[DFT (r2SCAN)] NbVB3 (space group Cmcm, no. 63): unsigned quadrupole coupling constant (QCC) of V = 3.40 MHz, V NQR frequency ν_NQR (highest line) = 0.725 MHz
[r2SCAN+rVV10] CuInTe2 (space group Pmn21): unsigned quadrupole coupling constant (QCC) of In = 176 MHz, In NQR frequency ν_NQR (highest line) = 29.3 MHz
[r2SCAN+rVV10] SrCoGe (space group P4/nmm, no. 129): unsigned quadrupole coupling constant (QCC) of Co = 14.2 MHz, Co NQR frequency ν_NQR (highest line) = 2.75 MHz, V_zz(Ge) = 5.57 ×10²¹ V/m², quadrupole asymmetry parameter for germanium = 0.13, unsigned quadrupole coupling constant (QCC) of Ge = 26.4 MHz, Ge NQR frequency ν_NQR (highest line) = 4.39 MHz
[r2SCAN+rVV10] RbK2BAs2 (space group C2/c, no. 15): unsigned quadrupole coupling constant (QCC) of K = 2.02 MHz, K NQR frequency ν_NQR (highest line) = 1.05 MHz, V_zz(B) = -2.59 ×10²¹ V/m², quadrupole asymmetry parameter for boron = 0.01, unsigned quadrupole coupling constant (QCC) of B = 2.54 MHz, B NQR frequency ν_NQR (highest line) = 1.27 MHz
[r2SCAN+rVV10] Cs2FeTiS4 (space group Fddd, no. 70): unsigned quadrupole coupling constant (QCC) of S = 4.01 MHz, S NQR frequency ν_NQR (highest line) = 2.17 MHz
[DFT (r2SCAN)] BaReO4F (space group C2/m, no. 12): unsigned quadrupole coupling constant (QCC) of Re = 1013 MHz, Re NQR frequency ν_NQR (highest line) = 292 MHz, V_zz(F) = 4.21 ×10²¹ V/m², quadrupole asymmetry parameter for fluorine = 0.33
[DFT (r2SCAN)] Rb2Sc2In2O7 (space group P-31m): unsigned quadrupole coupling constant (QCC) of Sc = 5.63 MHz, Sc NQR frequency ν_NQR (highest line) = 1.21 MHz, V_zz(In) = 3.79 ×10²¹ V/m², quadrupole asymmetry parameter for indium = 0.00, unsigned quadrupole coupling constant (QCC) of In = 70.7 MHz, In NQR frequency ν_NQR (highest line) = 11.8 MHz
[DFT (r2SCAN)] La2Pd2In3 (space group C2/m, no. 12): unsigned quadrupole coupling constant (QCC) of Pd = 128 MHz, Pd NQR frequency ν_NQR (highest line) = 36.0 MHz
[DFT (r2SCAN)] LaPdIn (space group Pnma, no. 62): unsigned quadrupole coupling constant (QCC) of Pd = 251 MHz, Pd NQR frequency ν_NQR (highest line) = 75.3 MHz, V_zz(In) = -7.84 ×10²¹ V/m², quadrupole asymmetry parameter for indium = 0.59, unsigned quadrupole coupling constant (QCC) of In = 146 MHz, In NQR frequency ν_NQR (highest line) = 23.7 MHz
[r2SCAN+rVV10] C16H20BrN (space group P21, no. 4): unsigned quadrupole coupling constant (QCC) of Br = 544 MHz, Br NQR frequency ν_NQR (highest line) = 272 MHz
[r2SCAN+rVV10] CsLi2Cl3 (space group Pbcn, no. 60): unsigned quadrupole coupling constant (QCC) of Li = 0.048 MHz, Li NQR frequency ν_NQR (highest line) = 0.024 MHz
[r2SCAN+rVV10] RbTl2GeS3 (space group C2/m, no. 12): unsigned quadrupole coupling constant (QCC) of Ge = 23.6 MHz, Ge NQR frequency ν_NQR (highest line) = 3.83 MHz
[DFT (r2SCAN)] LaMg3Co (space group P21/m, no. 11): unsigned quadrupole coupling constant (QCC) of Co = 105 MHz, Co NQR frequency ν_NQR (highest line) = 22.2 MHz
[DFT (r2SCAN)] SrIr2GeSi (space group P4/nmm): unsigned quadrupole coupling constant (QCC) of Ge = 30.9 MHz, Ge NQR frequency ν_NQR (highest line) = 5.15 MHz, V_zz(Si) = -2.05 ×10²¹ V/m², quadrupole asymmetry parameter for silicon = 0.00
[r2SCAN+rVV10] C10H10Br4Cl2N2O2U (space group P-1, no. 2): unsigned quadrupole coupling constant (QCC) of Cl = 70.5 MHz, Cl NQR frequency ν_NQR (highest line) = 35.6 MHz
[r2SCAN+rVV10] YSnBi (space group Cmcm, no. 63): unsigned quadrupole coupling constant (QCC) of Bi = 608 MHz, Bi NQR frequency ν_NQR (highest line) = 101 MHz
[DFT (r2SCAN)] Pd2Pt4In2B (space group I4/mmm, no. 139): unsigned quadrupole coupling constant (QCC) of In = 34.9 MHz, In NQR frequency ν_NQR (highest line) = 5.81 MHz, V_zz(B) = 0.71 ×10²¹ V/m², quadrupole asymmetry parameter for boron = 0.00, unsigned quadrupole coupling constant (QCC) of B = 0.695 MHz, B NQR frequency ν_NQR (highest line) = 0.348 MHz
[r2SCAN+rVV10] Cs4Cu2BiAs (space group Amm2, no. 38): unsigned quadrupole coupling constant (QCC) of Bi = 102 MHz, Bi NQR frequency ν_NQR (highest line) = 16.6 MHz, V_zz(As) = 3.86 ×10²¹ V/m², quadrupole asymmetry parameter for arsenic = 0.56, unsigned quadrupole coupling constant (QCC) of As = 29.1 MHz, As NQR frequency ν_NQR (highest line) = 15.3 MHz
[DFT (r2SCAN)] Ho2Ni2In (space group P4/mbm, no. 127): unsigned quadrupole coupling constant (QCC) of In = 177 MHz, In NQR frequency ν_NQR (highest line) = 29.6 MHz
[DFT (r2SCAN)] RbBa2Os3O12 (space group R-3m): unsigned quadrupole coupling constant (QCC) of Ba = 38.8 MHz, Ba NQR frequency ν_NQR (highest line) = 19.4 MHz
[r2SCAN+U] CaVO3 (space group P-1): unsigned quadrupole coupling constant (QCC) of V = 4.31 MHz, V NQR frequency ν_NQR (highest line) = 0.837 MHz
[DFT (r2SCAN)] SrIrPdGa2 (space group P4/nmm, no. 129): unsigned quadrupole coupling constant (QCC) of Pd = 124 MHz, Pd NQR frequency ν_NQR (highest line) = 37.3 MHz
[r2SCAN+rVV10] CsNaPtBr6 (space group P312, no. 149): unsigned quadrupole coupling constant (QCC) of Na = 1.12 MHz, Na NQR frequency ν_NQR (highest line) = 0.560 MHz, V_zz(Br) = 58.2 ×10²¹ V/m², quadrupole asymmetry parameter for bromine = 0.12, unsigned quadrupole coupling constant (QCC) of Br = 434 MHz, Br NQR frequency ν_NQR (highest line) = 218 MHz
[DFT (r2SCAN)] Sr2Cu3InGe4 (space group P-4m2, no. 115): unsigned quadrupole coupling constant (QCC) of In = 90.4 MHz, In NQR frequency ν_NQR (highest line) = 15.1 MHz
[DFT (r2SCAN)] SrLa2Ni4Ga2 (space group C2/m, no. 12): unsigned quadrupole coupling constant (QCC) of La = 41.1 MHz, La NQR frequency ν_NQR (highest line) = 8.55 MHz, V_zz(Ga) = 9.65 ×10²¹ V/m², quadrupole asymmetry parameter for gallium = 0.31, unsigned quadrupole coupling constant (QCC) of Ga = 39.9 MHz, Ga NQR frequency ν_NQR (highest line) = 20.3 MHz
[DFT (r2SCAN)] Mg3CrN3 (space group P63/mmc, no. 194): unsigned quadrupole coupling constant (QCC) of Cr = 26.2 MHz, Cr NQR frequency ν_NQR (highest line) = 14.0 MHz, V_zz(N) = 3.74 ×10²¹ V/m², quadrupole asymmetry parameter for nitrogen = 0.04, unsigned quadrupole coupling constant (QCC) of N = 1.85 MHz, N NQR frequency ν_NQR (highest line) = 1.41 MHz
[DFT (r2SCAN)] NaLiRuCl6 (space group P-31c, no. 163): unsigned quadrupole coupling constant (QCC) of Li = 0.016 MHz, Li NQR frequency ν_NQR (highest line) = 0.008 MHz, V_zz(Ru) = 20.8 ×10²¹ V/m², quadrupole asymmetry parameter for ruthenium = 0.02, unsigned quadrupole coupling constant (QCC) of Ru = 231 MHz, Ru NQR frequency ν_NQR (highest line) = 69.3 MHz
[r2SCAN+rVV10] Cs4AuICl2 (space group I4/mmm, no. 139): unsigned quadrupole coupling constant (QCC) of Cl = 0.050 MHz, Cl NQR frequency ν_NQR (highest line) = 0.025 MHz
[DFT (r2SCAN)] LiSrGaP2 (space group C2/m, no. 12): unsigned quadrupole coupling constant (QCC) of Sr = 41.5 MHz, Sr NQR frequency ν_NQR (highest line) = 6.73 MHz, V_zz(Ga) = -1.72 ×10²¹ V/m², quadrupole asymmetry parameter for gallium = 0.13, unsigned quadrupole coupling constant (QCC) of Ga = 7.10 MHz, Ga NQR frequency ν_NQR (highest line) = 3.56 MHz
[DFT (r2SCAN)] InHfSbO6 (space group P-31c, no. 163): unsigned quadrupole coupling constant (QCC) of Hf = 1683 MHz, Hf NQR frequency ν_NQR (highest line) = 361 MHz, V_zz(Sb) = 3.46 ×10²¹ V/m², quadrupole asymmetry parameter for antimony = 0.00, unsigned quadrupole coupling constant (QCC) of Sb = 45.4 MHz, Sb NQR frequency ν_NQR (highest line) = 13.6 MHz
[DFT (r2SCAN)] SrAu4Ga4 (space group P42/nmc): unsigned quadrupole coupling constant (QCC) of Ga = 8.93 MHz, Ga NQR frequency ν_NQR (highest line) = 4.57 MHz
[r2SCAN+rVV10] Rb3Sc3SnSe8 (space group R-3m): unsigned quadrupole coupling constant (QCC) of Sc = 1.77 MHz, Sc NQR frequency ν_NQR (highest line) = 0.366 MHz, V_zz(Sn) = -1.64 ×10²¹ V/m², quadrupole asymmetry parameter for tin = 0.00